First-principles data

Q: What does RPBE//r2SCAN+rVV10 give for the etch step (*Si)SiH3 + *Ge-H → *Si + *Ge + SiH4(g) (SiH4 leaving, with a neighbour's H; once the site has reacted with 2 H2) on dimerized Si0.5Ge0.5(100)-(2×1) with all dimer atoms singly capped by hydrogen (on the Si atom starting with three Si–H bonds (1.48, 1.48, 1.49 Å) and one Si–Si bond (2.35 Å), rupture of the 2.35 Å bond, 1.22 nm² per cell) (remark: r2SCAN+rVV10 missed its lab check on barriers; may include the relief of strain in an etched pit; one random arrangement of the alloy)?
A: The reverse activation energy relative to the adsorbed products is 0.73 eV.